formula, case, functional, result
4H-carborundum, "Cl_C–Sc_Si complex, 4H, charge state +1, S = 1/2, C(k) and Si(k) sites, approx. Cs symmetry", HSE, total spin population on the C atoms 0.25 electrons; total spin population on the Cl atoms 0.02 electrons; total spin population on the Sc atoms 0.00 electrons; total spin population on the Si atoms 0.72 electrons
diamond (carbon), "Mg_C–Hᵢ complex, charge state 0, total spin 1/2, point group approx. Cs", DD-PBE0 on HSE06 geometries, total spin population on the C atoms 0.93 electrons; total spin population on the H atoms 0.01 electrons; total spin population on the Mg atoms 0.05 electrons